Relaxed structures from a DFT study of Nb on Hf's site near the interface of amorphous HfO2 on amorphous SiO2

They can include metastable forms and reference structures, such as a clean host or a free molecule. Learned potentials proposed many of the starting structures, and made any amorphous part.

A periodic cell (Hf39NbO150Si35, charge +2, net moment 1 μB), relaxed in r2SCAN:
225
Lattice="11 0 0 0 11 0 0 0 24.3671" pbc="T T T"
O 7.032 3.676 0.092
Hf 8.012 7.373 0.141
Si 7.989 2.355 0.168
Nb 3.282 10.774 0.167
O 1.324 3.17 0.573
O 0.804 8.701 0.634
O 7.012 1.235 0.903
Hf 4.308 7.582 0.888
O 9.31 2.783 1.07
Hf 10.543 4.605 1.118
O 1.681 0.247 1.2
O 6.197 8.052 1.228
O 9.011 8.718 1.415
Hf 10.802 10.403 1.419
O 8.736 5.807 1.46
Hf 7.257 10.1 1.491
O 3.929 0.912 1.776
O 3.474 9.327 1.801
O 8.989 0.137 2.004
Hf 2.169 2.083 2.164
O 0.644 5.781 2.307
O 4.077 3.355 2.534
O 3.402 6.712 2.467
Hf 5.623 1.964 2.666
O 0.155 1.318 2.828
O 5.794 10.821 2.901
O 7.356 2.982 2.95
O 0.175 9.127 3.033
Hf 9.227 1.872 3.118
O 9.783 4.092 3.224
Hf 7.868 4.951 3.18
Hf 1.578 7.603 3.22
O 7.513 9.164 3.32
Hf 9.291 8.28 3.429
Hf 3.717 10.424 3.474
O 1.473 3.373 3.574
O 5.947 5.48 3.588
Hf 3.984 5.093 3.669
O 2.504 0.931 3.927
Hf 0.33 4.957 4.331
O 8.298 6.653 4.283
O 8.171 0.595 4.381
O 10.883 7.07 4.392
O 2.772 8.731 4.402
O 5.345 1.711 4.603
O 2.154 5.93 4.614
Hf 6.642 10.134 4.857
Hf 1.119 1.853 5.091
O 10.028 2.293 5.15
O 4.652 10.2 5.214
O 3.832 3.879 5.312
O 9.268 9.062 5.334
O 7.627 4.415 5.395
O 6.133 8.189 5.435
O 4.477 6.291 5.549
O 0.288 0.08 5.741
Hf 6.556 6.237 5.678
O 1.264 3.826 5.919
O 10.174 5.271 6.013
Hf 9.201 0.274 6.098
Hf 4.128 8.391 6.132
Hf 9.865 7.296 6.244
Hf 4.485 2.213 6.341
Hf 9.048 3.59 6.542
O 2.465 1.619 6.626
Hf 2.826 5.198 6.61
O 7.286 10.64 6.698
O 8.062 6.786 7.029
O 0.512 8.014 7.114
O 8.42 1.799 7.159
O 2.775 9.721 7.367
Hf 0.815 10.049 7.358
O 4.904 0.578 7.532
O 3.22 7.03 7.475
O 5.965 2.9 7.57
O 0.088 3.138 7.754
O 9.77 10.275 7.802
O 3.468 3.689 7.924
O 5.106 8.761 7.879
O 1.297 5.52 7.986
O 5.86 5.772 8.036
Hf 6.782 0.987 8.24
O 8.847 4.245 8.445
Hf 1.899 2.246 8.535
O 0.809 0.561 8.713
Hf 1.717 7.41 8.811
Hf 7.813 6.048 8.93
Hf 4.075 10.327 8.956
Hf 5.139 4.016 9.24
Hf 10.842 4.668 9.184
O 9.832 6.519 9.173
Hf 4.931 7.363 9.318
O 3.348 1.26 9.491
O 0.471 8.96 9.531
O 8.449 1.163 9.649
O 6.13 10.454 9.582
O 3.218 8.487 9.666
O 6.968 7.613 9.769
Hf 10.046 10.849 9.774
O 3.82 5.782 9.905
O 5.982 2.216 10.036
O 1.375 3.508 10.192
O 6.9 4.649 10.172
O 1.073 6.24 10.456
Hf 7.987 2.938 10.598
O 9.079 9.267 10.652
O 9.869 3.71 10.828
Hf 10.425 7.686 10.865
O 3.993 3.63 10.989
Hf 7.068 9.347 11.013
O 10.813 0.888 11.206
O 3.932 10.578 11.241
O 5.148 8.316 11.261
Hf 4.213 1.659 11.408
Hf 2.617 5.063 11.462
O 8.988 6.63 11.826
Hf 0.282 2.624 11.892
O 7.385 10.916 12.125
Si 4.208 9.29 12.187
O 2.375 1.894 12.309
O 7.873 2.46 12.451
O 0.388 7.885 12.528
O 5.462 1.562 12.897
O 1.069 4.361 12.933
O 7.291 8.196 12.949
Si 7.032 1.19 13.048
O 3.516 5.915 12.977
O 2.951 8.691 12.994
Si 8.419 7.026 13.272
O 5.266 9.729 13.369
Si 1.868 1.439 13.83
O 0.346 1.947 13.771
O 1.997 10.866 13.955
O 7.725 5.829 14.092
Si 0.092 7.609 14.089
Si 6.202 8.657 14.137
O 9.688 4.18 14.226
O 9.484 7.764 14.248
Si 0.283 4.576 14.407
Si 4.349 6.039 14.361
O 5.391 7.302 14.392
Si 2.325 9.361 14.353
O 7.479 0.897 14.565
O 5.082 4.604 14.574
O 0.494 6.156 14.622
O 2.832 2.177 14.868
O 0.978 8.675 14.9
Si 8.425 4.758 15.104
O 7.09 9.365 15.283
O 3.414 9.313 15.539
O 7.247 3.8 15.704
O 3.492 6.298 15.727
Si 7.696 10.837 15.746
O 0.734 3.895 15.796
Si 5.63 3.905 15.943
O 4.974 2.45 16.253
O 9.238 10.89 16.26
Si 3.421 2.009 16.367
O 9.129 5.482 16.364
O 0.327 1.448 16.835
O 3.105 0.522 16.882
O 6.841 0.273 17.032
Si 3.366 9.949 17.026
Si 0.919 2.961 17.102
O 5.098 4.828 17.187
Si 4.221 6.207 17.185
O 2.523 2.939 17.348
O 5.335 7.355 17.442
Si 10.039 0.66 17.452
O 4.771 9.835 17.732
Si 8.948 5.729 17.944
O 2.36 9.087 17.95
O 9.169 1.806 18.235
O 7.651 6.583 18.221
Si 6.173 10.389 18.185
O 3.103 6.491 18.326
O 0.177 3.485 18.453
O 10.229 6.535 18.491
Si 6.459 7.541 18.592
O 7.023 9.061 18.565
O 10.42 10.592 18.618
O 8.719 4.34 18.729
Si 9.702 3.114 19.042
Si 2.595 7.885 19.021
O 5.976 0.316 19.472
O 1.219 7.612 19.763
Si 10.677 7.228 19.868
O 5.917 7.133 20.073
Si 9.885 10.192 20.095
O 3.641 8.379 20.179
O 9.848 8.583 20.213
O 8.422 10.793 20.409
Si 7.021 0.546 20.656
O 9.68 2.895 20.667
O 7.202 2.131 20.811
O 10.477 6.17 21.096
Si 4.71 7.547 21.064
O 10.879 10.838 21.216
Si 8.37 2.881 21.624
O 3.93 6.258 21.671
O 7.83 4.349 22.041
O 6.334 10.974 21.998
O 5.362 8.483 22.259
O 0.903 1.866 22.615
Si 0.364 0.323 22.658
O 5.206 4.217 22.681
Si 10.652 6.566 22.651
O 1.011 7.514 22.659
O 2.622 4.045 22.765
Si 3.871 5.126 22.84
O 8.558 2.054 23.035
Si 6.089 9.746 22.965
O 1.694 10.294 23.015
Si 6.688 4.625 23.165
O 9.404 7.422 23.167
Si 1.994 2.727 23.46
O 6.738 6.153 23.62
Si 1.55 8.681 23.591
O 10.789 5.311 23.688
O 3.139 1.565 23.79
O 7.424 9.362 23.809
O 10.413 0.005 23.9
O 3.166 8.682 23.856
O 3.872 5.933 24.241
O 5.143 10.354 24.194

A periodic cell (Hf39NbO150Si35, charge +3), relaxed in r2SCAN:
225
Lattice="11 0 0 0 11 0 0 0 24.3671" pbc="T T T"
O 7.028 3.674 0.099
Hf 8.012 7.374 0.141
Si 7.99 2.357 0.17
Nb 3.28 10.77 0.166
O 1.309 3.18 0.571
O 0.81 8.697 0.638
O 7.018 1.236 0.914
Hf 4.316 7.59 0.873
O 9.31 2.785 1.074
Hf 10.557 4.602 1.116
O 1.679 0.247 1.215
O 6.203 8.065 1.227
O 9.017 8.724 1.414
Hf 10.804 10.397 1.413
O 8.736 5.817 1.467
Hf 7.262 10.101 1.493
O 3.938 0.911 1.777
O 3.475 9.335 1.795
O 9 0.138 2.018
Hf 2.185 2.084 2.145
O 0.648 5.797 2.299
O 4.082 3.363 2.527
O 3.416 6.723 2.456
Hf 5.63 1.969 2.658
O 0.163 1.342 2.849
O 5.801 10.822 2.906
O 7.359 2.992 2.959
O 0.178 9.134 3.036
Hf 9.224 1.879 3.118
O 9.79 4.098 3.228
Hf 7.881 4.96 3.176
Hf 1.584 7.609 3.202
O 7.513 9.154 3.322
Hf 9.298 8.284 3.427
O 1.458 3.38 3.542
Hf 3.722 10.436 3.47
O 5.96 5.491 3.593
Hf 3.998 5.11 3.653
O 2.515 0.95 3.925
Hf 0.339 4.972 4.327
O 8.312 6.654 4.299
O 8.162 0.596 4.385
O 10.889 7.08 4.395
O 2.782 8.737 4.396
O 5.34 1.715 4.595
O 2.166 5.949 4.587
Hf 6.646 10.128 4.855
Hf 1.111 1.87 5.071
O 10.016 2.29 5.159
O 4.656 10.208 5.219
O 3.835 3.877 5.296
O 9.261 9.072 5.337
O 7.628 4.415 5.415
O 6.128 8.189 5.442
O 4.477 6.287 5.544
O 0.287 0.092 5.743
Hf 6.556 6.232 5.678
O 1.278 3.849 5.866
O 10.181 5.269 6.022
Hf 9.203 0.285 6.091
Hf 4.12 8.386 6.112
Hf 9.855 7.295 6.236
Hf 4.469 2.215 6.322
O 2.453 1.63 6.62
Hf 9.053 3.593 6.552
Hf 2.814 5.19 6.59
O 7.285 10.635 6.711
O 8.059 6.784 7.034
O 0.502 8.015 7.114
O 8.407 1.801 7.161
O 2.772 9.727 7.361
Hf 0.812 10.048 7.35
O 4.902 0.573 7.529
O 3.211 7.03 7.463
O 5.944 2.884 7.572
O 0.069 3.115 7.812
O 9.77 10.291 7.805
O 3.461 3.692 7.913
O 5.088 8.766 7.882
O 1.295 5.507 7.984
O 5.854 5.769 8.04
Hf 6.785 0.99 8.251
Hf 1.883 2.253 8.524
O 8.833 4.239 8.461
O 0.829 0.542 8.727
Hf 1.708 7.399 8.799
Hf 7.811 6.047 8.934
Hf 4.056 10.318 8.96
Hf 5.13 4.02 9.239
Hf 10.839 4.658 9.196
O 9.83 6.515 9.173
Hf 4.926 7.357 9.317
O 3.366 1.27 9.47
O 0.467 8.953 9.531
O 6.121 10.453 9.584
O 8.451 1.164 9.655
O 3.208 8.481 9.659
O 6.96 7.618 9.763
Hf 10.05 10.85 9.781
O 3.814 5.779 9.905
O 5.985 2.215 10.034
O 1.383 3.508 10.209
O 6.888 4.652 10.176
O 1.071 6.231 10.454
Hf 7.986 2.948 10.595
O 9.079 9.269 10.653
O 9.872 3.71 10.842
Hf 10.421 7.681 10.86
O 3.997 3.629 10.991
Hf 7.066 9.34 11.011
O 10.821 0.884 11.217
O 3.919 10.577 11.235
O 5.139 8.316 11.256
Hf 4.222 1.659 11.402
Hf 2.618 5.061 11.461
O 8.974 6.627 11.81
Hf 0.288 2.626 11.891
O 7.377 10.918 12.118
Si 4.2 9.289 12.184
O 2.385 1.889 12.312
O 7.872 2.463 12.447
O 0.392 7.858 12.524
O 5.46 1.561 12.898
O 7.284 8.194 12.941
Si 7.032 1.194 13.044
O 1.071 4.348 12.95
O 3.511 5.913 12.98
O 2.946 8.689 12.994
Si 8.41 7.019 13.259
O 5.26 9.73 13.365
Si 1.883 1.434 13.83
O 0.357 1.939 13.779
O 1.997 10.862 13.961
O 7.721 5.818 14.078
Si 0.087 7.599 14.087
Si 6.199 8.658 14.132
O 9.691 4.176 14.234
O 9.478 7.753 14.235
Si 0.285 4.572 14.422
Si 4.348 6.04 14.36
O 5.388 7.304 14.392
Si 2.317 9.353 14.354
O 7.486 0.896 14.558
O 5.085 4.608 14.577
O 0.496 6.151 14.632
O 2.843 2.165 14.877
O 0.965 8.674 14.893
Si 8.425 4.761 15.1
O 7.09 9.364 15.275
O 3.4 9.306 15.546
O 7.253 3.8 15.706
O 3.494 6.298 15.731
Si 7.695 10.834 15.74
O 0.733 3.885 15.808
Si 5.639 3.91 15.941
O 4.983 2.46 16.261
O 9.232 10.885 16.264
Si 3.434 2.009 16.378
O 9.117 5.502 16.357
O 0.335 1.432 16.84
O 3.154 0.52 16.905
O 6.822 0.271 17.017
Si 3.37 9.941 17.033
Si 0.92 2.947 17.112
O 5.107 4.833 17.192
Si 4.23 6.212 17.182
O 2.527 2.932 17.352
O 5.378 7.34 17.416
Si 10.042 0.648 17.456
O 4.786 9.78 17.723
Si 8.955 5.72 17.944
O 2.356 9.103 17.969
O 9.173 1.793 18.239
Si 6.18 10.378 18.178
O 3.14 6.527 18.336
O 7.656 6.564 18.255
O 0.183 3.468 18.464
O 10.233 6.529 18.491
O 7.049 9.06 18.548
Si 6.478 7.546 18.599
O 10.423 10.578 18.617
O 8.726 4.324 18.71
Si 9.705 3.101 19.047
Si 2.596 7.904 19.041
O 5.971 0.301 19.463
O 1.22 7.595 19.764
Si 10.675 7.22 19.872
O 5.9 7.162 20.066
Si 9.883 10.187 20.097
O 3.63 8.401 20.206
O 9.849 8.576 20.214
O 8.417 10.786 20.401
Si 7.017 0.541 20.649
O 9.674 2.894 20.671
O 7.198 2.126 20.802
O 10.473 6.163 21.098
Si 4.702 7.557 21.078
O 10.874 10.835 21.217
Si 8.361 2.878 21.624
O 3.93 6.258 21.666
O 7.82 4.345 22.042
O 6.328 10.969 21.988
O 5.366 8.476 22.277
O 0.897 1.869 22.613
Si 0.36 0.326 22.657
O 5.199 4.217 22.687
Si 10.648 6.568 22.651
O 1.006 7.518 22.655
O 2.614 4.05 22.764
Si 3.865 5.127 22.839
O 8.55 2.051 23.036
Si 6.091 9.75 22.967
O 1.691 10.299 23.021
Si 6.682 4.624 23.171
O 9.4 7.427 23.163
Si 1.983 2.735 23.458
O 6.736 6.151 23.629
Si 1.548 8.682 23.589
O 10.786 5.315 23.69
O 3.123 1.577 23.815
O 3.165 8.687 23.85
O 7.427 9.373 23.812
O 10.41 0.005 23.901
O 3.866 5.94 24.237
O 5.139 10.364 24.188

A periodic cell (Hf39NbO150Si35, charge -1, net moment 2 μB), relaxed in r2SCAN:
225
Lattice="11 0 0 0 11 0 0 0 24.3671" pbc="T T T"
O 7.033 3.695 0.06
Hf 8.062 7.341 0.137
O 5.325 10.082 0.067
Si 7.988 2.377 0.19
Nb 3.275 10.743 0.253
O 0.786 8.669 0.51
O 1.159 3.325 0.574
O 7.022 1.256 0.929
Hf 4.369 7.646 0.905
O 9.303 2.81 1.078
O 1.514 0.363 1.202
Hf 10.603 4.646 1.155
O 6.309 7.942 1.271
Hf 10.804 10.326 1.25
O 9.054 8.703 1.394
O 8.719 5.809 1.469
Hf 7.253 10.054 1.47
O 3.973 0.856 1.896
O 9.056 0.145 1.952
Hf 2.238 2.114 2.03
O 3.306 9.19 1.953
O 0.655 5.923 2.277
O 4.229 3.373 2.503
O 3.482 6.682 2.464
Hf 5.667 1.935 2.677
O 5.828 10.766 2.924
O 0.205 1.561 2.989
O 7.386 3.017 2.97
O 0.23 9.156 2.957
Hf 9.26 1.887 3.08
O 9.841 4.15 3.232
Hf 7.91 4.974 3.197
Hf 1.7 7.685 3.169
O 7.575 9.156 3.305
O 1.645 3.561 3.395
Hf 9.379 8.309 3.407
Hf 3.708 10.456 3.498
Hf 3.998 5.057 3.65
O 5.985 5.495 3.638
O 2.547 1.014 3.924
O 8.188 0.602 4.347
Hf 0.421 5.041 4.308
O 8.364 6.679 4.308
O 10.947 7.143 4.41
O 2.729 8.769 4.526
O 5.387 1.681 4.628
O 2.225 6.013 4.592
Hf 6.676 10.118 4.835
Hf 1.121 2.02 4.951
O 9.989 2.332 5.187
O 4.682 10.185 5.219
O 3.905 3.894 5.334
O 9.303 9.113 5.312
O 7.658 4.433 5.436
O 6.162 8.191 5.434
O 4.501 6.301 5.587
O 0.295 0.191 5.658
Hf 6.557 6.238 5.656
O 1.282 3.902 5.813
O 10.196 5.317 6.017
Hf 9.21 0.368 6.063
Hf 4.134 8.373 6.125
Hf 9.847 7.317 6.207
Hf 4.465 2.195 6.319
O 2.442 1.65 6.601
Hf 9.1 3.634 6.556
Hf 2.769 5.172 6.575
O 7.308 10.663 6.688
O 8.059 6.796 7.05
O 0.468 8.059 7.143
O 8.381 1.849 7.158
Hf 0.844 10.102 7.188
O 2.786 9.719 7.355
O 4.897 0.562 7.534
O 3.168 7.031 7.464
O 5.921 2.889 7.588
O 9.825 10.326 7.748
O 3.425 3.704 7.944
O 5.096 8.751 7.896
O 0.021 3.054 8.006
O 1.259 5.526 8.03
O 5.83 5.77 8.086
Hf 6.782 0.981 8.218
Hf 1.844 2.252 8.472
O 8.816 4.256 8.478
O 0.909 0.46 8.671
Hf 1.677 7.43 8.793
Hf 7.794 6.033 8.932
Hf 4.03 10.341 8.938
Hf 5.121 4.01 9.225
Hf 10.834 4.638 9.226
O 9.789 6.5 9.272
Hf 4.911 7.369 9.327
O 3.335 1.278 9.494
O 8.443 1.111 9.647
O 0.427 8.946 9.616
O 6.109 10.447 9.592
O 3.195 8.491 9.672
Hf 10.117 10.787 9.717
O 6.947 7.594 9.815
O 3.802 5.79 9.926
O 5.974 2.2 10.046
O 6.89 4.62 10.186
O 1.401 3.548 10.271
O 1.078 6.282 10.504
Hf 7.985 2.903 10.57
O 9.063 9.269 10.656
O 9.846 3.703 10.891
Hf 10.411 7.672 10.904
O 4.002 3.641 11.007
Hf 7.06 9.357 10.988
O 10.848 0.906 11.125
O 5.135 8.324 11.296
O 3.898 10.582 11.256
Hf 4.202 1.669 11.368
Hf 2.6 5.068 11.43
Hf 0.286 2.621 11.872
O 8.987 6.641 11.942
Si 4.183 9.301 12.194
O 7.337 10.878 12.191
O 2.378 1.881 12.328
O 7.848 2.427 12.439
O 0.354 7.927 12.592
O 5.42 1.565 12.902
O 1.035 4.356 12.966
O 3.488 5.912 12.992
O 7.266 8.218 13.007
O 2.926 8.693 13.009
Si 6.983 1.188 13.052
Si 8.403 7.072 13.358
O 5.202 9.743 13.413
Si 1.851 1.432 13.826
O 0.326 1.922 13.764
O 1.969 10.86 14.004
Si 0.064 7.627 14.138
O 7.716 5.882 14.207
Si 6.155 8.68 14.159
O 9.646 4.163 14.257
O 9.462 7.822 14.341
Si 0.245 4.572 14.411
Si 4.319 6.045 14.36
O 5.354 7.314 14.422
Si 2.316 9.352 14.373
O 7.384 0.935 14.603
O 5.071 4.618 14.593
O 0.425 6.153 14.652
O 2.799 2.174 14.885
O 0.992 8.651 14.963
Si 8.415 4.759 15.153
O 7.018 9.401 15.327
O 3.417 9.316 15.555
O 3.452 6.286 15.73
O 7.223 3.813 15.753
O 0.707 3.89 15.803
Si 7.638 10.871 15.769
Si 5.604 3.917 15.96
O 9.2 10.937 16.228
O 4.944 2.462 16.273
Si 3.391 2.012 16.376
O 9.167 5.417 16.422
O 3.088 0.525 16.902
O 0.299 1.448 16.858
Si 3.37 9.954 17.038
O 6.858 0.29 17.117
Si 0.888 2.964 17.109
O 5.062 4.835 17.205
Si 4.179 6.209 17.185
Si 9.987 0.678 17.447
O 2.493 2.938 17.362
O 5.275 7.374 17.442
O 4.779 9.864 17.736
Si 8.925 5.731 17.98
O 2.369 9.089 17.962
O 7.576 6.538 18.134
O 9.138 1.841 18.226
Si 6.179 10.374 18.243
O 3.064 6.479 18.328
O 0.153 3.497 18.461
O 10.157 6.603 18.526
Si 6.421 7.516 18.579
O 7.017 9.023 18.563
O 10.317 10.581 18.593
O 8.711 4.367 18.808
Si 2.595 7.884 19.035
Si 9.686 3.121 19.071
O 5.96 0.223 19.577
O 1.208 7.617 19.746
Si 10.666 7.253 19.909
O 5.896 7.088 20.052
Si 9.884 10.23 20.123
O 3.658 8.372 20.166
O 9.882 8.624 20.271
O 8.402 10.759 20.488
O 9.674 2.857 20.68
Si 6.997 0.499 20.769
O 7.196 2.089 20.823
O 10.479 6.171 21.102
Si 4.727 7.556 21.083
O 10.932 10.971 21.109
Si 8.359 2.851 21.641
O 3.931 6.292 21.7
O 7.813 4.325 21.992
O 6.318 10.997 22.136
O 5.429 8.511 22.201
Si 0.456 0.322 22.599
O 1.046 1.856 22.626
O 1.083 7.476 22.604
O 5.199 4.24 22.652
Si 10.694 6.586 22.665
O 2.584 4.151 22.796
Si 3.88 5.165 22.886
O 1.71 10.238 22.882
O 8.55 2.052 23.052
Si 6.689 4.636 23.133
O 9.461 7.47 23.148
Si 6.121 9.704 23.064
O 6.795 6.173 23.519
Si 1.634 8.674 23.522
Si 1.972 2.84 23.553
O 10.774 5.332 23.691
O 10.404 10.99 23.75
O 3.226 8.597 23.832
O 7.531 9.302 23.772
O 3.102 1.926 24.255
O 3.978 5.95 24.287

A periodic cell (Hf39NbO150Si35, charge -2, net moment 1 μB), relaxed in r2SCAN:
225
Lattice="11 0 0 0 11 0 0 0 24.3671" pbc="T T T"
O 7.041 3.704 0.036
Si 8.062 2.447 0.201
Hf 7.797 7.384 0.268
O 0.655 9.001 0.493
O 1.109 3.465 0.581
O 7.147 1.306 0.959
O 9.331 2.917 1.116
Hf 4.108 7.695 1.094
Hf 10.558 4.789 1.212
O 6.035 7.741 1.385
O 2.038 0.238 1.496
O 8.835 8.697 1.491
Hf 0.082 10.621 1.525
O 4.258 1.203 1.624
O 8.616 5.901 1.568
Hf 7.416 10.235 1.617
O 9.172 0.197 2.028
Hf 2.423 2.317 1.988
O 0.597 5.982 2.384
O 3.316 6.489 2.544
O 2.967 8.842 2.502
O 4.255 3.448 2.628
Hf 5.748 2.031 2.806
O 0.269 1.471 2.853
Hf 3.716 10.613 2.917
O 5.875 10.917 2.856
O 7.427 3.098 2.995
O 0.157 9.128 3.012
Hf 9.306 1.981 3.119
O 9.81 4.209 3.263
Hf 7.882 5.052 3.302
O 1.602 3.59 3.394
Hf 9.322 8.309 3.447
Hf 1.625 7.661 3.468
O 7.55 9.284 3.477
O 5.971 5.536 3.737
O 2.772 1.225 3.803
Hf 3.995 5.11 3.79
O 8.17 0.708 4.323
Hf 0.383 4.979 4.412
O 8.268 6.747 4.436
O 10.791 7.042 4.476
O 5.516 1.56 4.762
O 2.16 5.958 4.764
O 4.406 9.97 4.792
Hf 6.436 10.248 4.846
Hf 1.243 1.99 4.892
O 10.06 2.395 5.111
O 2.086 8.659 5.198
O 9.466 9.111 5.341
O 3.942 3.861 5.428
O 0.31 0.215 5.463
O 7.635 4.455 5.502
O 6.099 8.273 5.516
O 4.444 6.346 5.612
Hf 6.51 6.332 5.734
O 1.301 3.82 5.868
Hf 9.243 0.278 5.977
O 10.185 5.262 6.146
Hf 4.018 8.405 6.147
Hf 9.791 7.278 6.277
Hf 4.478 2.152 6.382
O 2.477 1.574 6.557
Hf 9.065 3.569 6.556
O 7.32 10.605 6.634
Hf 2.762 5.103 6.679
Hf 0.974 9.836 6.733
O 8.439 1.746 7.114
O 8.015 6.803 7.135
O 0.414 7.913 7.269
O 2.828 9.681 7.415
O 4.921 0.444 7.485
O 5.965 2.791 7.646
O 3.183 6.963 7.567
O 9.93 10.193 7.597
O 5.075 8.687 7.907
O 0.016 2.942 8.039
O 3.433 3.576 7.987
O 1.278 5.445 8.114
O 5.811 5.687 8.097
Hf 6.829 0.883 8.19
O 0.997 0.227 8.371
Hf 1.794 2.045 8.456
O 8.792 4.142 8.495
Hf 1.678 7.371 8.872
Hf 7.779 5.931 8.971
Hf 4.034 10.282 8.978
Hf 10.833 4.532 9.231
Hf 5.114 3.924 9.258
O 9.76 6.381 9.342
Hf 4.891 7.301 9.324
O 3.341 1.194 9.518
Hf 10.278 10.615 9.522
O 8.461 1.007 9.599
O 6.131 10.373 9.576
O 3.201 8.451 9.729
O 0.451 8.865 9.721
O 6.93 7.488 9.847
O 3.798 5.716 9.948
O 5.973 2.1 10.083
O 6.887 4.519 10.211
O 1.421 3.496 10.272
Hf 8.007 2.784 10.524
O 1.08 6.249 10.586
O 9.067 9.194 10.559
O 0.067 0.915 10.771
O 9.853 3.607 10.894
Hf 10.387 7.605 10.943
O 4.026 3.566 11.035
Hf 7.092 9.289 10.952
O 5.157 8.268 11.315
O 3.929 10.525 11.293
Hf 4.258 1.6 11.393
Hf 2.595 4.981 11.429
Hf 0.312 2.514 11.808
O 9.031 6.571 12.059
Si 4.206 9.233 12.216
O 7.34 10.771 12.206
O 2.418 1.825 12.329
O 7.925 2.302 12.405
O 0.277 8.107 12.61
O 5.478 1.509 12.938
O 1.03 4.262 12.933
O 3.503 5.829 12.985
O 7.274 8.161 13.033
O 2.949 8.607 13.03
Si 7.038 1.102 13.054
Si 8.415 7.048 13.443
O 5.198 9.69 13.455
O 0.312 1.769 13.68
Si 1.859 1.363 13.804
O 2.034 10.798 14.001
Si 0.038 7.681 14.131
Si 6.164 8.63 14.178
O 9.656 4.113 14.285
Si 0.246 4.576 14.349
O 7.742 5.868 14.315
Si 4.335 5.982 14.342
O 5.357 7.26 14.43
O 9.448 7.845 14.424
Si 2.346 9.289 14.383
O 0.404 6.166 14.487
O 7.493 0.86 14.598
O 5.114 4.569 14.591
O 2.762 2.14 14.882
O 1.016 8.618 15.003
Si 8.453 4.717 15.212
O 7.038 9.346 15.349
O 3.43 9.263 15.582
O 3.435 6.203 15.694
O 7.249 3.778 15.81
O 0.794 3.995 15.754
Si 7.67 10.814 15.795
Si 5.619 3.871 15.968
O 4.931 2.421 16.261
O 9.216 10.865 16.343
Si 3.371 1.979 16.365
O 9.265 5.359 16.46
O 0.287 1.575 16.671
O 3.038 0.494 16.897
Si 0.907 3.046 17.047
O 6.802 0.262 17.079
Si 4.154 6.155 17.15
Si 3.322 9.92 17.052
O 5.06 4.796 17.202
O 2.502 2.942 17.346
Si 10.085 0.756 17.398
O 5.218 7.353 17.381
O 4.713 9.853 17.783
Si 8.928 5.762 17.983
O 7.541 6.521 17.965
O 2.312 9.03 17.95
O 9.182 1.927 18.107
Si 6.142 10.343 18.215
O 3.037 6.416 18.288
O 0.164 3.551 18.414
Si 6.394 7.479 18.486
O 6.982 8.984 18.489
O 10.084 6.685 18.6
O 10.762 10.844 18.572
O 8.708 4.418 18.836
Si 9.693 3.166 19.026
Si 2.583 7.819 19.01
O 5.964 0.175 19.572
O 1.244 7.483 19.785
O 8.564 10.956 19.759
O 5.912 7.024 19.963
Si 10.664 7.345 19.956
Si 10.062 10.422 19.987
O 3.688 8.338 20.081
O 10.06 8.829 20.173
Si 7.229 0.367 20.545
O 9.63 2.868 20.629
O 7.211 1.917 20.929
Si 4.751 7.515 20.997
O 10.325 6.415 21.229
O 10.686 0.164 21.28
Si 8.341 2.823 21.632
O 3.931 6.269 21.598
O 7.218 10.352 21.769
O 7.658 4.254 21.905
O 5.431 8.424 22.144
O 1.029 2.066 22.528
Si 0.447 0.536 22.667
O 0.963 7.711 22.699
O 2.475 4.326 22.76
O 5.085 4.271 22.777
Si 10.534 6.865 22.795
Si 6.119 9.759 22.775
O 1.671 10.403 22.755
Si 3.805 5.277 22.882
O 4.986 10.859 23.003
O 8.655 2.131 23.073
Si 6.625 4.62 23.116
O 9.258 7.688 23.286
Si 1.872 3.036 23.526
O 6.791 6.156 23.456
Si 1.56 8.941 23.562
O 10.669 5.583 23.79
O 3.133 8.903 24.041
O 10.667 0.406 24.051
O 7.02 9.4 24.089
O 3.019 2.135 24.234
O 3.804 6.151 24.22
Nb 3.592 0.053 24.361
